rutile tin dioxide, argon interstitial by HSE06 => nearest-neighbor Ar-Sn distance (charge state +2) 2.47 Å, nearest-neighbor Ar-O distance (charge state 0) 2.36 Å